Calculations on YbBeSi (space group #194) with BEEF-vdW yield a volume of 17.7 Å³ per atom. With crystal optics for second-harmonic generation (r²SCAN's bands, shifted to HSE06's gap), we obtain for Li₂BaGeO₄ (space group #121) (wavelength: 1064) a birefringence at 1064 nm of 0.018 and a shortest phase-matched harmonic of 592 nm. With r²SCAN+rVV10, we obtain for Cs₂S₂ (space group #71) a change of the mean refractive index with pressure of 43.71 10⁻³ per GPa, a largest acousto-optic figure of merit for longitudinal sound of 88.77 10⁻¹⁵ s³/kg and a largest Brillouin figure n⁷p²/ρv of 753.3 10⁻⁹ m² s/kg. Calculations on SrPt₂Ga₂ (space group #139) with r²SCAN yield a width of the hyperbolic range of photon energy of 0.00 eV, a chroma C* of 14, a lightness L* of 83, a redness a* of 2, a yellowness b* of 14 and a least plasma energy over polarisations of 4.70 eV. With PBEsol, at 300 K with vibrations, we obtain for Mg₅Ga₂Pb (space group #140) a volume at 300 K with vibrations by PBEsol of 22.14 Å³ per atom. Calculations on Cs5CuI4 (space group P4/m) with r²SCAN+rVV10 yield a density of 4.52 g/cm³, an energy above competing phases of 122 meV/atom and a cohesive energy of 2.70 eV/atom. With r²SCAN, we obtain for CaMo₂Al₄H (space group #139) a volume of 15.3 Å³ per atom. Calculations on LaLuZn₂ (space group #123) with r²SCAN yield a density of 7.87 g/cm³, an energy above competing phases of 16 meV/atom, a cohesive energy of 3.14 eV/atom and a states at Fermi level of 0.82 per eV per atom. Calculations on AlGeS₃ (space group #148) with r²SCAN+rVV10 yield a volume of 19.8 Å³ per atom. Calculations on YAgS₂ (space group #109) with r²SCAN with independent particles and HSE06's gap, at long wavelengths yield a long-wave birefringence by independent particles of 0.091 and a long-wave refractive index by independent particles of 2.55. With r²SCAN, we obtain for LiMgPd₂Sb₂ (space group #122) a volume of 20.2 Å³ per atom. Calculations on K3Ag3P2 (space group R-3m) with r²SCAN yield a theoretical least direct gap of 1.44 eV. Calculations on Cs₂HfI₆ (space group #164) with r²SCAN+rVV10 yield a mean mass of the heavier carrier of 1.92 mₑ and a ratio of the heavier carrier's mean mass to the lighter one's of 1.35. With PET-OMAD, Reuss's bound at 300 K (on a structure that the potential relaxed and DFT didn't), we obtain for ZnAl₂S₄ (space group #121) a Reuss bulk modulus at 300 K by a learned potential of 48 GPa. With derived from G0W0 from r²SCAN, we obtain for AgGaSe₂ (space group #115) (start: r²SCAN) a theoretical mismatch between the G0W0 gap and 1.7 eV of 0.66 eV. Calculations on BaPdSb₂ (space group #63) with PBEsol with the coupling to phonons yield a Sommerfeld coefficient γ of 3.64 mJ/(mol K²).